DFT results

r²SCAN gives cesium hexafluorohafnate (Cs$_{2}$HfF$_{6}$) (No. 164) a theoretical E$_{g}$^dir of 8.27 eV.
HSE06 predicts that MgBeTe2 (I-42d) has a theoretical E$_{g}$^dir of 2.90 eV and a theoretical band gap with SOC of 2.61 eV.